Simulation summary

## SiC [F-43m], intrinsic stacking fault on (111), under 3% tensile strain along the plane's normal, counting the work against that constant stress
PBEsol on r2SCAN geometries results
step in an electron's potential energy across the fault (going towards the cation face): 0.180 eV